Relaxed structures from a DFT study of these cases:
- an O vacancy with added 2 H near the interface of SiO2 on the polar faces of 4H-SiC (model 3)
- an O vacancy near the interface of SiO2 on the polar faces of 4H-SiC (model 3)

They can include metastable forms and reference structures, such as a clean host or a free molecule. Learned potentials proposed many of the starting structures, and made any amorphous part.

A periodic cell (C91H10O61Si119, charge +4), relaxed in r2SCAN:
281
Lattice="11.0972 0 0 -0.4268 11.089 0 -0.2774 0.1456 26.3739" pbc="T T T"
C 4.145 4.51 0.597
C 3.291 7.499 0.595
C 0.055 0.067 0.738
C 8.047 0.799 0.657
C 5.048 1.54 0.689
C 1.977 2.199 0.741
C 10.147 3.027 0.718
C 7.157 3.777 0.664
C 1.173 5.237 0.737
C 5.522 9.656 0.664
C 9.315 5.983 0.785
C 6.329 6.723 0.752
C 0.351 8.189 0.784
C 8.525 8.995 0.814
C 2.433 10.425 0.835
Si 3.734 2.765 1.218
Si 9.788 1.277 1.253
Si 6.756 2.041 1.291
Si 0.744 3.513 1.318
Si 8.869 4.258 1.305
Si 5.871 4.995 1.289
Si 2.884 5.752 1.254
Si 8.046 7.218 1.332
Si 5.031 7.956 1.292
Si 4.206 10.899 1.265
Si -0.087 6.473 1.353
Si 2.044 8.675 1.366
Si 10.246 9.462 1.391
Si 7.189 10.197 1.353
Si 1.641 0.56 1.608
C 9.746 1.294 3.192
C 6.745 2.039 3.191
C 3.741 2.778 3.159
C 0.765 3.516 3.223
C 8.873 4.254 3.209
C 5.878 4.997 3.188
C 2.903 5.746 3.174
C -0.079 6.477 3.246
C 8.033 7.234 3.226
C 5.028 7.959 3.196
C 7.181 10.18 3.234
C 4.187 10.906 3.192
C 2.057 8.684 3.259
C 10.193 9.444 3.278
C 1.632 0.562 3.405
Si 6.318 0.317 3.83
Si 8.457 2.527 3.816
Si 5.456 3.273 3.8
Si 2.477 4.018 3.809
Si 10.583 4.754 3.84
Si 7.595 5.492 3.819
Si 4.603 6.233 3.814
Si 6.741 8.451 3.832
Si 3.761 9.188 3.843
Si 3.363 1.066 3.866
Si 0.328 1.811 3.886
Si 1.628 6.961 3.853
Si 9.743 7.714 3.86
Si 0.784 9.905 3.927
Si 8.895 10.671 3.853
C 6.319 0.316 5.741
C 8.455 2.533 5.733
C 5.463 3.276 5.719
C 2.482 4.021 5.732
C 7.597 5.496 5.732
C 4.607 6.238 5.728
C 6.74 8.45 5.743
C 3.349 1.066 5.77
C 0.339 1.808 5.784
C 10.591 4.76 5.752
C 1.63 6.972 5.762
C 9.738 7.716 5.768
C 3.759 9.195 5.755
C 0.778 9.922 5.815
C 8.885 10.669 5.763
Si 6.744 2.042 6.331
Si 3.763 2.794 6.346
Si 8.882 4.264 6.335
Si 5.886 5.006 6.329
Si 8.025 7.222 6.347
Si 1.631 0.574 6.377
Si 9.729 1.307 6.36
Si 0.776 3.536 6.357
Si 2.907 5.744 6.352
Si -0.077 6.486 6.365
Si 5.033 7.959 6.352
Si 2.061 8.692 6.384
Si 10.159 9.437 6.386
Si 7.173 10.172 6.353
Si 4.191 10.915 6.364
C 6.743 2.041 8.241
C 8.89 4.271 8.244
C 5.885 5.011 8.239
C 1.626 0.577 8.306
C 9.734 1.307 8.265
C 3.757 2.796 8.256
C 0.78 3.537 8.278
C 2.902 5.751 8.271
C -0.073 6.5 8.283
C 8.03 7.228 8.252
C 5.029 7.961 8.266
C 2.054 8.701 8.3
C 10.16 9.445 8.303
C 7.175 10.168 8.269
C 4.182 10.915 8.274
Si 10.164 3.031 8.848
Si 7.173 3.776 8.821
Si -0.091 0.083 8.895
Si 8.028 0.807 8.852
Si 5.029 1.558 8.855
Si 2.063 2.309 8.881
Si 4.177 4.518 8.861
Si 1.199 5.265 8.881
Si 9.311 6.006 8.86
Si 6.325 6.739 8.854
Si 3.327 7.47 8.898
Si 0.348 8.225 8.914
Si 8.456 8.94 8.898
Si 5.464 9.683 8.877
Si 2.481 10.423 8.895
C 7.176 3.779 10.705
C -0.095 0.095 10.849
C 8.026 0.798 10.768
C 5.022 1.556 10.766
C 2.066 2.318 10.838
C 10.167 3.024 10.773
C 4.165 4.523 10.78
C 1.193 5.273 10.827
C 9.326 6.012 10.766
C 6.329 6.749 10.754
C 3.315 7.473 10.844
C 8.464 8.934 10.84
C 5.461 9.684 10.789
C 2.477 10.426 10.839
C 0.35 8.246 10.862
Si 6.744 2.055 11.292
Si 0.759 3.547 11.349
Si 8.881 4.281 11.295
Si 5.896 5.019 11.29
Si 1.63 0.584 11.372
Si 9.693 1.323 11.382
Si 3.799 2.808 11.415
Si 2.9 5.748 11.43
Si -0.084 6.52 11.42
Si 8.031 7.191 11.425
Si 5.043 7.956 11.391
Si 7.17 10.162 11.398
Si 4.198 10.919 11.398
Si 2.056 8.713 11.476
Si 10.149 9.462 11.47
C 6.744 2.029 13.121
C 8.911 4.284 13.132
C 5.876 5.025 13.119
C 1.631 0.62 13.349
C -0.062 6.54 13.335
C 5.033 7.929 13.287
C 7.153 10.145 13.293
C 4.2 10.918 13.314
C 3.828 2.814 13.431
C 0.735 3.564 13.415
C 2.891 5.743 13.435
C 8.033 7.151 13.38
C 9.641 1.35 13.507
C 2.072 8.738 13.544
C 10.143 9.501 13.475
Si 0.275 1.82 13.628
Si 6.345 0.368 13.807
Si 10.486 4.854 13.833
Si 3.398 1.071 13.904
Si 8.286 2.712 13.906
Si 5.69 3.349 13.89
Si 2.488 3.995 13.864
Si 7.548 5.32 13.883
Si 4.677 6.188 13.857
Si 6.744 8.387 13.876
Si 0.766 10.006 13.935
Si 9.714 7.718 14.005
Si 3.869 9.197 14.008
Si 8.768 10.676 14.046
Si 1.603 6.98 14.06
C 7.186 3.795 15.135
O 6.469 0.571 15.427
O 10.161 5.147 15.45
O 4.894 5.926 15.475
H 9.75 7.739 15.491
O 6.673 8.255 15.506
O 3.352 0.952 15.553
O 4.192 9.174 15.65
O 2.287 3.808 15.731
O 8.484 10.668 15.69
O 1.506 6.908 15.768
O 0.814 10.546 15.856
H 7.148 3.783 16.221
H 2.89 4.451 16.234
H 0.162 10.084 16.41
Si 5.526 8.764 16.533
Si 7.115 11.109 16.509
Si 2.396 0.465 16.71
O 10.633 3.114 16.853
Si 1.151 3.249 16.895
Si 10.276 4.731 16.963
Si 4.802 6.024 17.074
O 1.683 1.822 17.335
O 3.219 5.636 17.341
Si 1.802 6.388 17.261
O 6.288 9.954 17.319
O 7.939 1.206 17.502
O 0.879 4.901 17.474
O 5.121 7.536 17.527
O 5.548 4.851 17.846
O 2.594 10.697 17.86
O 9.445 5.572 17.988
O 1.551 7.345 18.485
Si 7.612 1.652 19.013
O 7.024 3.162 19.04
Si 5.679 4.029 19.261
Si 9.55 6.182 19.549
O 10.361 7.594 19.545
Si 2.547 10.466 19.493
O 4.404 3.056 19.554
O 6.537 0.647 19.69
O 1.151 9.631 19.695
O 9.012 1.633 19.816
Si 0.803 8.047 19.812
O 3.82 9.539 19.833
O 8.04 6.448 19.966
O 2.977 0.853 20.155
O 10.397 5.03 20.309
O 5.828 5.121 20.43
O 5.818 7.778 20.501
Si 3.812 2.126 20.789
Si 6.669 6.447 20.846
Si 4.745 8.877 21.026
Si 6.276 0.556 21.31
O 1.27 7.54 21.251
Si 9.054 1.661 21.442
O 5.02 1.508 21.655
O 2.901 3.045 21.728
O 5.545 10.11 21.709
O 9.394 3.158 21.905
Si 10.347 4.449 21.855
O 10.139 0.622 21.998
O 7.595 1.187 21.987
O 3.726 8.136 22.009
O 2.787 5.678 22.102
O 7.069 6.343 22.397
Si 2.435 7.237 22.366
O 0.693 4.13 22.46
Si 2.3 4.232 22.656
O 9.627 5.623 22.663
O 8.756 9.62 23.254
Si 8.264 5.985 23.432
Si 9.52 11.036 23.46
O 1.993 7.593 23.899
O -0.103 11.019 24.11
O 2.747 4.158 24.213
O 8.665 7.265 24.3
O 9.037 0.84 24.442
Si 8.064 8.733 24.423
O 7.868 4.846 24.47
O 6.457 8.607 24.51
O 7.115 2.415 24.65
O 5.332 4.2 24.585
O 5.978 11.091 24.64
O 4.065 6.417 24.739
O 3.967 9.111 24.669
Si 3.95 4.835 25.107
Si 3.174 7.745 25.074
Si 7.6 0.988 25.177
Si 6.793 3.877 25.184
Si 5.395 9.672 25.181
Si 0.848 0.402 25.557
O 1.385 1.977 25.695
O 8.554 9.436 25.784
O 1.768 10.555 25.784
H 4.775 1.666 25.962
H 9.904 3.198 25.993
H 0.842 5.379 26.011
H 6.069 6.871 26.03
H 9.074 6.145 26.07
H 0.075 8.348 26.06

A periodic cell (C91H10O61Si119, charge +4), relaxed in r2SCAN:
281
Lattice="11.0972 0 0 -0.4268 11.089 0 -0.2774 0.1456 26.3739" pbc="T T T"
C 4.142 4.511 0.597
C 3.287 7.5 0.589
C 0.052 0.068 0.738
C 8.044 0.8 0.657
C 5.045 1.541 0.688
C 1.974 2.2 0.74
C 10.144 3.028 0.716
C 7.154 3.779 0.662
C 1.17 5.238 0.735
C 5.518 9.658 0.663
C 9.312 5.985 0.783
C 6.325 6.725 0.75
C 0.348 8.191 0.783
C 8.522 8.995 0.813
C 2.43 10.427 0.836
Si 3.731 2.767 1.218
Si 9.786 1.279 1.252
Si 6.753 2.042 1.29
Si 0.741 3.514 1.317
Si 8.866 4.259 1.303
Si 5.868 4.996 1.287
Si 2.881 5.754 1.251
Si 8.043 7.219 1.331
Si 5.026 7.957 1.288
Si 4.204 10.901 1.265
Si -0.09 6.474 1.351
Si 2.042 8.676 1.364
Si 10.243 9.463 1.389
Si 7.185 10.198 1.351
Si 1.639 0.562 1.608
C 9.744 1.295 3.191
C 6.743 2.041 3.191
C 3.739 2.78 3.158
C 0.763 3.518 3.221
C 8.87 4.256 3.208
C 5.876 4.999 3.187
C 2.901 5.748 3.172
C -0.082 6.479 3.244
C 8.031 7.235 3.225
C 5.025 7.96 3.193
C 7.179 10.182 3.233
C 4.185 10.908 3.192
C 2.055 8.686 3.258
C 10.19 9.445 3.277
C 1.63 0.563 3.405
Si 6.316 0.319 3.829
Si 8.455 2.529 3.815
Si 5.454 3.275 3.799
Si 2.475 4.02 3.807
Si 10.581 4.756 3.838
Si 7.592 5.494 3.817
Si 4.601 6.235 3.812
Si 6.738 8.453 3.83
Si 3.759 9.189 3.842
Si 3.361 1.068 3.865
Si 0.326 1.813 3.884
Si 1.626 6.963 3.852
Si 9.741 7.716 3.858
Si 0.782 9.906 3.925
Si 8.893 10.673 3.851
C 6.317 0.318 5.741
C 8.453 2.535 5.732
C 5.461 3.279 5.718
C 2.481 4.023 5.73
C 7.595 5.499 5.73
C 4.605 6.241 5.727
C 6.738 8.453 5.742
C 3.348 1.068 5.77
C 0.338 1.81 5.783
C 10.589 4.762 5.75
C 1.628 6.974 5.761
C 9.736 7.718 5.766
C 3.758 9.197 5.755
C 0.777 9.924 5.815
C 8.884 10.671 5.762
Si 6.742 2.046 6.33
Si 3.761 2.797 6.347
Si 8.88 4.268 6.333
Si 5.885 5.009 6.328
Si 8.023 7.224 6.345
Si 1.63 0.576 6.375
Si 9.728 1.309 6.357
Si 0.776 3.538 6.356
Si 2.906 5.746 6.352
Si -0.079 6.488 6.363
Si 5.032 7.961 6.352
Si 2.06 8.693 6.384
Si 10.158 9.439 6.384
Si 7.172 10.174 6.35
Si 4.189 10.917 6.364
C 6.741 2.045 8.241
C 8.887 4.276 8.241
C 5.883 5.014 8.238
C 1.627 0.58 8.303
C 9.734 1.309 8.263
C 3.756 2.799 8.255
C 0.78 3.541 8.275
C 2.902 5.754 8.269
C -0.074 6.502 8.28
C 8.029 7.231 8.252
C 5.029 7.964 8.268
C 2.055 8.703 8.3
C 10.16 9.448 8.304
C 7.174 10.171 8.269
C 4.182 10.917 8.275
Si 8.027 0.812 8.845
Si 10.163 3.037 8.841
Si 7.171 3.782 8.82
Si -0.088 0.086 8.888
Si 5.027 1.562 8.857
Si 2.063 2.313 8.884
Si 4.175 4.52 8.865
Si 1.2 5.269 8.882
Si 9.311 6.009 8.859
Si 6.324 6.741 8.854
Si 3.327 7.47 8.901
Si 0.349 8.225 8.91
Si 8.456 8.942 8.895
Si 5.464 9.685 8.876
Si 2.479 10.426 8.895
C 7.173 3.785 10.705
C 8.026 0.804 10.765
C 5.02 1.56 10.767
C 2.065 2.322 10.836
C 10.166 3.033 10.761
C 4.164 4.526 10.779
C 1.194 5.279 10.817
C 9.326 6.016 10.767
C 6.33 6.752 10.757
C 3.318 7.472 10.846
C 8.466 8.938 10.843
C 5.464 9.685 10.794
C 2.476 10.428 10.842
C -0.091 0.1 10.85
C 0.354 8.247 10.861
Si 9.698 1.336 11.35
Si 6.74 2.063 11.288
Si 8.879 4.285 11.293
Si 5.89 5.023 11.296
Si 1.636 0.592 11.376
Si 3.796 2.815 11.43
Si 0.759 3.557 11.356
Si 2.897 5.744 11.447
Si -0.081 6.518 11.421
Si 8.031 7.19 11.426
Si 5.044 7.954 11.396
Si 7.172 10.169 11.383
Si 4.196 10.923 11.394
Si 2.061 8.711 11.478
Si 10.158 9.461 11.453
C 6.744 2.036 13.119
C 8.905 4.289 13.131
C 5.87 5.032 13.127
C 0.727 3.576 13.341
C -0.06 6.54 13.335
C 5.039 7.928 13.296
C 7.159 10.157 13.304
C 4.201 10.914 13.312
C 1.636 0.628 13.376
C 3.825 2.822 13.423
C 2.886 5.729 13.427
C 8.034 7.156 13.388
C 9.649 1.365 13.525
C 2.077 8.732 13.53
C 10.16 9.501 13.483
Si 0.29 1.847 13.617
Si 6.334 0.38 13.779
Si 10.493 4.846 13.832
Si 3.414 1.089 13.914
Si 8.278 2.728 13.908
Si 5.671 3.355 13.889
Si 7.542 5.319 13.886
Si 4.655 6.18 13.875
Si 6.746 8.388 13.877
Si 0.796 10.007 13.949
Si 8.797 10.69 13.924
Si 2.464 3.982 13.961
Si 9.722 7.707 14.008
Si 3.867 9.189 14.006
Si 1.619 6.964 14.06
C 7.175 3.794 15.136
O 6.441 0.583 15.414
O 10.174 5.124 15.449
O 4.86 5.955 15.493
H 9.756 7.743 15.495
O 6.709 8.359 15.514
O 3.424 0.953 15.56
O 2.18 3.718 15.602
O 4.178 9.142 15.656
O 1.546 6.921 15.756
O 8.447 10.707 15.758
O 0.922 10.444 15.868
H 7.136 3.8 16.222
H 9.207 10.938 16.314
H 0.827 9.647 16.422
Si 5.508 8.733 16.538
Si 6.933 11.158 16.595
Si 2.459 0.489 16.719
Si 1.238 3.257 16.804
O 10.695 3.101 16.861
Si 10.343 4.711 16.968
Si 4.782 6.004 17.099
O 1.712 1.807 17.326
Si 1.818 6.381 17.258
O 0.924 4.905 17.445
O 6.183 9.971 17.365
O 7.91 1.213 17.538
O 3.25 5.784 17.537
O 5.228 7.503 17.536
O 5.552 4.805 17.819
O 2.622 10.682 17.864
O 9.496 5.564 17.98
O 1.408 7.406 18.398
Si 7.599 1.678 19.069
O 7.022 3.179 19.088
Si 5.653 4.034 19.258
Si 9.547 6.165 19.544
Si 2.538 10.457 19.501
O 4.403 3.036 19.562
O 10.311 7.603 19.608
O 6.526 0.651 19.707
O 1.128 9.643 19.689
O 9.014 1.625 19.831
Si 0.768 8.054 19.792
O 3.806 9.523 19.849
O 8.021 6.393 19.933
O 2.976 0.841 20.166
O 10.395 5.019 20.317
O 5.775 5.142 20.415
O 5.842 7.795 20.495
Si 3.804 2.117 20.798
Si 6.662 6.44 20.828
Si 4.748 8.867 21.03
O 1.298 7.539 21.209
Si 6.264 0.552 21.334
Si 9.054 1.659 21.462
O 5.01 1.504 21.674
O 2.892 3.032 21.738
O 5.536 10.105 21.719
O 9.381 3.158 21.918
Si 10.343 4.446 21.86
O 10.14 0.62 22.008
O 7.591 1.183 21.995
O 3.749 8.104 22.016
O 2.772 5.664 22.102
Si 2.436 7.228 22.348
O 7.071 6.329 22.377
O 0.683 4.112 22.473
Si 2.29 4.222 22.662
O 9.63 5.623 22.671
O 8.749 9.619 23.254
Si 8.259 5.981 23.424
Si 9.518 11.03 23.467
O 1.99 7.593 23.882
O -0.105 11.011 24.115
O 2.74 4.154 24.218
O 8.651 7.262 24.294
O 9.035 0.838 24.445
Si 8.055 8.731 24.421
O 7.859 4.847 24.465
O 6.448 8.608 24.508
O 7.113 2.415 24.649
O 5.325 4.196 24.586
O 5.974 11.092 24.638
O 4.058 6.416 24.735
O 3.96 9.114 24.665
Si 3.944 4.834 25.106
Si 3.166 7.745 25.062
Si 7.596 0.989 25.178
Si 6.788 3.877 25.182
Si 5.387 9.674 25.179
Si 0.846 0.401 25.558
O 1.382 1.977 25.694
O 8.548 9.434 25.782
O 1.767 10.555 25.785
H 4.773 1.668 25.962
H 9.901 3.2 25.991
H 0.838 5.38 26.009
H 6.066 6.871 26.028
H 9.07 6.147 26.067
H 0.072 8.35 26.058

A periodic cell (C91H10O61Si119, charge +2), relaxed in r2SCAN:
281
Lattice="11.0972 0 0 -0.4268 11.089 0 -0.2774 0.1456 26.3739" pbc="T T T"
C 4.135 4.509 0.607
C 3.298 7.495 0.587
C 0.062 0.06 0.741
C 8.055 0.8 0.658
C 5.05 1.535 0.7
C 10.154 3.019 0.725
C 7.151 3.779 0.651
C 1.177 5.228 0.749
C 5.529 9.658 0.669
C 1.984 2.192 0.756
C 9.32 5.974 0.779
C 6.336 6.72 0.756
C 0.357 8.178 0.793
C 8.536 8.992 0.819
C 2.437 10.417 0.838
Si 3.739 2.76 1.239
Si 9.797 1.27 1.269
Si 6.76 2.038 1.3
Si 0.75 3.504 1.338
Si 8.87 4.249 1.306
Si 5.87 4.992 1.298
Si 2.885 5.749 1.272
Si 8.055 7.21 1.34
Si 5.038 7.951 1.297
Si 4.211 10.894 1.282
Si -0.083 6.461 1.365
Si 2.052 8.665 1.374
Si 10.256 9.453 1.406
Si 7.199 10.194 1.361
Si 1.649 0.55 1.619
C 9.759 1.276 3.201
C 6.758 2.025 3.196
C 3.753 2.763 3.171
C 0.777 3.498 3.234
C 8.883 4.237 3.21
C 5.889 4.981 3.194
C 2.914 5.732 3.185
C 8.047 7.217 3.23
C 5.04 7.943 3.199
C 7.196 10.165 3.238
C 4.199 10.89 3.201
C -0.069 6.459 3.253
C 2.07 8.667 3.264
C 10.207 9.427 3.287
C 1.644 0.543 3.412
Si 6.333 0.299 3.846
Si 8.471 2.509 3.834
Si 5.469 3.255 3.82
Si 2.489 4 3.831
Si 7.608 5.474 3.835
Si 4.615 6.216 3.831
Si 6.756 8.434 3.846
Si 3.375 1.047 3.886
Si 0.342 1.792 3.908
Si 10.594 4.734 3.859
Si 1.64 6.943 3.872
Si 9.757 7.695 3.88
Si 3.775 9.169 3.861
Si 0.799 9.886 3.946
Si 8.91 10.653 3.873
C 6.339 0.289 5.749
C 8.476 2.505 5.744
C 5.483 3.248 5.73
C 2.5 3.992 5.743
C 7.618 5.467 5.741
C 4.626 6.21 5.737
C 6.762 8.424 5.749
C 3.366 1.037 5.781
C 0.358 1.78 5.796
C 10.609 4.731 5.763
C 1.648 6.944 5.772
C 9.758 7.688 5.779
C 3.778 9.167 5.763
C 0.798 9.895 5.825
C 8.907 10.643 5.775
Si 1.649 0.545 6.41
Si 9.752 1.278 6.392
Si 6.766 2.014 6.358
Si 3.781 2.764 6.374
Si 0.796 3.505 6.39
Si 8.904 4.233 6.365
Si 5.907 4.976 6.352
Si 2.925 5.712 6.377
Si -0.057 6.455 6.393
Si 8.047 7.192 6.37
Si 5.056 7.931 6.371
Si 2.079 8.663 6.409
Si 10.181 9.408 6.416
Si 7.195 10.145 6.377
Si 4.211 10.886 6.386
C 5.912 4.971 8.249
C 1.649 0.539 8.319
C 9.764 1.269 8.284
C 6.773 2.003 8.257
C 3.781 2.756 8.268
C 0.807 3.495 8.295
C 8.92 4.23 8.262
C 2.926 5.709 8.28
C -0.046 6.456 8.297
C 8.058 7.188 8.264
C 5.059 7.925 8.27
C 2.078 8.663 8.308
C 10.188 9.406 8.32
C 7.203 10.134 8.28
C 4.208 10.879 8.28
Si 8.065 0.771 8.891
Si 5.056 1.52 8.882
Si 2.088 2.267 8.928
Si 10.198 2.987 8.9
Si 7.204 3.738 8.851
Si 4.203 4.475 8.888
Si 1.224 5.216 8.924
Si 9.341 5.963 8.89
Si 6.352 6.699 8.873
Si 3.356 7.428 8.912
Si 0.373 8.178 8.946
Si 8.483 8.9 8.925
Si 5.491 9.648 8.896
Si 2.504 10.386 8.924
Si -0.491 11.132 8.943
C 7.214 3.736 10.727
C 8.077 0.758 10.794
C 5.058 1.514 10.779
C 10.211 2.972 10.811
C 4.2 4.472 10.791
C 1.223 5.206 10.849
C 9.357 5.96 10.788
C 6.361 6.7 10.763
C 3.354 7.422 10.822
C 8.492 8.884 10.848
C 5.494 9.644 10.797
C 2.504 10.382 10.837
C 2.102 2.261 10.858
C 0.379 8.181 10.88
C -0.492 11.131 10.877
Si 6.783 2.005 11.314
Si 8.928 4.227 11.338
Si 5.925 4.97 11.317
Si 1.656 0.532 11.445
Si 2.931 5.7 11.447
Si 8.063 7.141 11.447
Si 5.073 7.912 11.394
Si 7.208 10.122 11.415
Si 4.218 10.878 11.413
Si 9.748 1.279 11.487
Si 3.827 2.758 11.461
Si 0.806 3.474 11.462
Si -0.049 6.447 11.466
Si 2.1 8.66 11.479
Si 10.18 9.404 11.51
C 6.789 1.98 13.136
C 5.911 4.977 13.145
C 8.964 4.23 13.17
C 1.668 0.53 13.348
C 5.076 7.889 13.282
C 7.196 10.102 13.306
C 4.231 10.876 13.324
C 3.867 2.764 13.446
C 0.812 3.466 13.437
C 2.934 5.7 13.386
C -0.029 6.441 13.394
C 8.063 7.094 13.393
C 2.127 8.664 13.433
C 9.726 1.299 13.549
C 10.176 9.416 13.472
Si 6.374 0.32 13.805
Si 4.688 6.15 13.844
Si 3.407 1.022 13.933
Si 8.339 2.649 13.93
Si 5.713 3.289 13.906
Si 10.577 4.715 13.908
Si 7.59 5.258 13.902
Si 6.783 8.343 13.877
Si 0.395 1.727 13.967
Si 2.545 3.974 13.992
Si 1.669 6.945 14.017
Si 9.751 7.644 14.027
Si 3.886 9.148 13.983
Si 0.826 9.891 13.989
Si 8.827 10.625 14.067
C 7.209 3.735 15.15
O 6.467 0.529 15.429
O 10.31 4.698 15.548
O 4.834 5.962 15.482
H 9.752 7.615 15.513
O 6.701 8.238 15.513
O 3.278 0.914 15.588
O 4.211 9.144 15.637
O 0.977 10.043 15.65
O 2.482 3.988 15.654
O 1.629 7.049 15.71
O 8.492 10.642 15.712
O 0.735 1.446 15.85
H 7.194 3.73 16.236
Si 2.007 0.279 16.336
H 0.146 1.902 16.502
Si 5.545 8.759 16.516
Si 7.126 11.089 16.499
Si 10.419 4.699 17.131
Si 4.747 6.066 17.062
Si 1.742 6.613 17.235
Si 2.438 3.889 17.267
O 6.301 9.944 17.33
O 7.92 1.221 17.481
O 0.88 5.205 17.484
O 3.158 5.787 17.492
O 5.14 7.55 17.537
O 10.39 3.13 17.572
O 5.462 4.848 17.804
O 9.463 5.732 17.897
O 1.943 11.159 17.871
O 1.55 7.645 18.43
H 10.123 2.83 18.456
Si 7.582 1.732 18.957
O 7.053 3.263 19.011
Si 5.694 4.117 19.243
Si 9.492 6.329 19.433
Si 2.338 10.696 19.402
O 10.325 7.722 19.514
O 4.455 3.151 19.627
O 3.688 9.771 19.617
O 6.479 0.784 19.655
O 9 1.696 19.767
Si 0.754 8.19 19.788
O 1.058 9.782 19.841
O 7.984 6.658 19.855
O 2.92 1.009 20.198
O 10.26 5.14 20.252
O 5.849 5.257 20.364
O 5.684 7.915 20.368
Si 6.618 6.639 20.735
Si 3.791 2.241 20.821
Si 4.599 9.051 20.814
O 1.181 7.562 21.212
Si 6.225 0.663 21.268
Si 9.048 1.694 21.403
O 5.438 10.213 21.576
O 4.998 1.616 21.694
O 2.882 3.164 21.759
Si 10.288 4.548 21.78
O 3.583 8.336 21.829
O 7.583 1.232 21.939
O 9.445 3.178 21.851
O 10.115 0.639 21.971
O 2.83 5.797 22.074
O 7.022 6.566 22.298
Si 2.396 7.347 22.287
O 0.664 4.332 22.371
Si 2.266 4.378 22.628
O 9.494 5.629 22.635
O 8.784 9.634 23.252
Si 8.142 6.071 23.366
Si 9.528 11.061 23.442
O 2.031 7.642 23.859
O -0.096 11.064 24.096
O 2.644 4.281 24.207
O 8.643 7.281 24.286
O 9.034 0.84 24.431
O 7.631 4.96 24.382
Si 8.081 8.761 24.426
O 6.476 8.659 24.512
O 7.184 2.457 24.638
O 5.216 4.064 24.609
O 4.096 6.416 24.744
O 3.99 9.117 24.658
O 5.964 11.135 24.651
Si 3.899 4.837 25.116
Si 3.195 7.748 25.055
Si 7.607 1.013 25.181
Si 6.725 3.885 25.169
Si 5.401 9.701 25.189
Si 0.853 0.405 25.562
O 1.398 1.977 25.705
O 8.585 9.438 25.792
O 1.77 10.551 25.783
H 4.772 1.663 25.974
H 9.918 3.184 26
H 0.849 5.364 26.023
H 6.08 6.864 26.035
H 9.078 6.138 26.062
H 0.08 8.337 26.069
